First-principles data

Crystal & Space group & Method & Theoretical smallest direct gap [eV] \\
\hline
GaScO3 & P3m1, No. 156 & DFT-HSE06 & 3.323 \\